Computed values

## K2CuRhCl6 [R-3], temperature: 600, doping: 20
a constant relaxation time in r2SCAN results
n-type Seebeck coefficient S (CRTA, n = 10²⁰ cm⁻³, T = 600 K): -245 μV/K
thermopower at 600 K for hole doping of 10²⁰ cm⁻³ within the constant scattering time approximation: 359 μV/K